Q: What does PBEsol give for tetragonal FeMn2CSn [P4/mmm] (-1.5% uniaxial strain parallel to [100])?
A: The density of states within about 0.2 eV of the Fermi level is 0.920 states/eV per atom, the spin polarisation near the Fermi level is -10.56 % and the largest spin moment on one atom is 1.374 μB.

Q: What does PET-OMat-S (machine-learned potential) give for cubic NiTlCs2F6 [Fm-3m]?
A: The volume is 18.3 Å³ per atom.

Task: estimate the PBE result for tetragonal ordered Hf0.25Zr0.75O2 [P-4m2] (biaxially strained by +0.75% in the (001) plane).
Answer: strain normal to the (001) plane -0.296 %

Q: What does PBE give for Mg3ZnO4 [C2/m]?
A: The computed smallest direct gap is 3.757 eV.

Task: estimate the PBEsol result for tetragonal ordered AlP0.5Sb0.5 [P-4m2].
Answer: volume 24.4 Å³ per atom

Q: What does SevenNet-l3i5+D3(BJ) (machine-learned potential) give for InGa3AlN5 [Cm] (+1% uniaxial strain along [100])?
A: The energy relative to the unstrained cell is 1.047 meV/atom and the uniaxial stress, positive in tension is 2.788 GPa.

Q: What does MACE-MPA-0 (machine-learned potential) give for trigonal Fe2Mn [P-3m1] (biaxially strained by +1.5% in the (0001) plane)?
A: The energy relative to the unstrained cell is 4.879 meV/atom and the mean in-plane stress, positive in tension is 4.607 GPa.

Q: What does PBE give for δ′-NbN [P6_3/mmc] (biaxially strained by -0.8% in the (0001) plane) (remark: without LO-TO splitting)?
A: The highest zone-center phonon is 648 cm⁻¹.